With PET-MAD-S 1.6 (machine-learned potential), we obtain for KTaF6 in Fm-3m a lowest optical phonon at the zone centre (negative if imaginary) of 22.81 cm⁻¹. With rVV10, we obtain for SnAs2O6F2 in P-3m1 a lowest optical phonon at the zone centre (negative if imaginary) of -129.6 cm⁻¹. Calculations on CsAuMgTe2 in Cmme (+3% biaxial strain in the (010) plane, other dimensions held) with r2SCAN yield a lowest optical phonon at the zone centre (negative if imaginary) of 11.16 cm⁻¹. Calculations on TiAl3 in Pmmm with BEEF-vdW yield a lowest optical phonon at the zone centre (negative if imaginary) of 108.5 cm⁻¹. With LDA, we obtain for InTaO4 in Cmmm (on the lattice of GaTaO4) a lowest optical phonon at the zone centre (negative if imaginary) of -155.9 cm⁻¹. Calculations on Hf4PdPt3Ge4 in P-43m with PBEsol yield a lowest optical phonon at the zone centre (negative if imaginary) of 96.20 cm⁻¹ and a birefringence (extraordinary less ordinary index) of 0.000. Calculations on Ca2SnGeTe4 in P2/m with r2SCAN yield a lowest optical phonon at the zone centre (negative if imaginary) of -28.40 cm⁻¹. With HSE06+D3(BJ), we obtain for Sn2O3 in C2/m (+1% biaxial strain in the (001) plane) a lowest optical phonon at the zone centre (negative if imaginary) of 70.98 cm⁻¹. Calculations on ZrTe2 in R-3m with rVV10 yield a lowest optical phonon at the zone centre (negative if imaginary) of 94.29 cm⁻¹. Calculations on Sr3Sc2O5S in P4/mmm (+2.25% biaxial strain in the (001) plane, other dimensions held) with r2SCAN yield a lowest optical phonon at the zone centre (negative if imaginary) of -38.98 cm⁻¹, a mean electronic relative permittivity of 4.187, a long-wavelength refractive index (mean over directions) of 2.046 and a birefringence (extraordinary less ordinary index) of -0.005. Calculations on stannite Cu2HgSnSe4 in I-42m with N12 yield a lowest optical phonon at the zone centre (negative if imaginary) of 39.67 cm⁻¹. With rVV10, we obtain for ordered Zr0.5Ti0.5Se2 in C2/m a lowest optical phonon at the zone centre (negative if imaginary) of -88.63 cm⁻¹. With rVV10, we obtain for AsPO2F6 in P-1 a lowest optical phonon at the zone centre (negative if imaginary) of 39.80 cm⁻¹. Calculations on Pd2CuSn in I4/mmm (-3% biaxial strain in the (010) plane) with MACE-MPA-0 (machine-learned potential) yield a lowest optical phonon at the zone centre (negative if imaginary) of 102.2 cm⁻¹. With MACE-MPA-0+D3(BJ) (machine-learned potential), we obtain for Mg2CdZn3S6 in P3m1 a lowest optical phonon at the zone centre (negative if imaginary) of 26.36 cm⁻¹. With optPBE-vdW, we obtain for Sr2YAuO6 in Fm-3m a lowest optical phonon at the zone centre (negative if imaginary) of -164.6 cm⁻¹. With LDA, we obtain for SrRhAs in P63/mmc a lowest optical phonon at the zone centre (negative if imaginary) of 65.44 cm⁻¹. With PBEsol, we obtain for Zn3S2Se in P-4m2 a lowest optical phonon at the zone centre (negative if imaginary) of 53.13 cm⁻¹, a mean lattice thermal conductivity at 300 K of 15.48 W/(m K), a lattice thermal conductivity across the c axis at 300 K of 16.45 W/(m K), a lattice thermal conductivity along the c axis at 300 K of 13.55 W/(m K) and a mean lattice thermal conductivity at 300 K with a single isotope of each element of 16.22 W/(m K). Calculations on Pd4Zn3Al in I4/mmm with PET-OMat-S (machine-learned potential) yield a lowest optical phonon at the zone centre (negative if imaginary) of 81.91 cm⁻¹. Calculations on LiSrAs in P4/nmm with r2SCAN yield a lowest optical phonon at the zone centre (negative if imaginary) of 91.77 cm⁻¹. With PET-MAD-S 1.6 (machine-learned potential), we obtain for RbNa2BiBr6 in R3 a lowest optical phonon at the zone centre (negative if imaginary) of 38.38 cm⁻¹. Calculations on YNbSi in P4/nmm with HSE06 yield a lowest optical phonon at the zone centre (negative if imaginary) of 126.7 cm⁻¹. With r2SCAN, we obtain for CuHf2As3 in P-4m2 a lowest optical phonon at the zone centre (negative if imaginary) of 60.42 cm⁻¹. Calculations on hexagonal diamond Si in P63/mmc (+0.75% biaxial strain in the (0001) plane) with EDIP (force field) yield a lowest optical phonon at the zone centre (negative if imaginary) of 186.1 cm⁻¹. Calculations on Heusler TiFe2Sn in Fm-3m with SevenNet-l3i5 (machine-learned potential) yield a lowest optical phonon at the zone centre (negative if imaginary) of 107.6 cm⁻¹. Calculations on GaAl2P2As in I-4m2 (+3% uniaxial strain along [110]) with r2SCAN yield a lowest optical phonon at the zone centre (negative if imaginary) of 101.2 cm⁻¹, a mean lattice thermal conductivity at 300 K of 45.72 W/(m K), a lattice thermal conductivity across the c axis at 300 K of 52.88 W/(m K) and a mean lattice thermal conductivity at 300 K with a single isotope of each element of 46.97 W/(m K). With CHGNet 0.3.0 (machine-learned potential), we obtain for Na2Rh in Fm-3m a lowest optical phonon at the zone centre (negative if imaginary) of 130.6 cm⁻¹. With PET-MAD-S 1.6 (machine-learned potential), we obtain for Ru3CuSi2 in P4/mmm a lowest optical phonon at the zone centre (negative if imaginary) of 71.08 cm⁻¹. Calculations on ZnCrF6 in R-3 with HSE06 yield a lowest optical phonon at the zone centre (negative if imaginary) of 90.55 cm⁻¹. Calculations on CdB2ZrS3O3 in P1 with MACE-MPA-0 (machine-learned potential) yield a lowest optical phonon at the zone centre (negative if imaginary) of 67.70 cm⁻¹. With PET-OMat-S (machine-learned potential), we obtain for SrCa2Ag in P4mm a lowest optical phonon at the zone centre (negative if imaginary) of 66.89 cm⁻¹. With MACE-MPA-0 (machine-learned potential), we obtain for Tl3NbO4 in Imm2 a lowest optical phonon at the zone centre (negative if imaginary) of 24.41 cm⁻¹.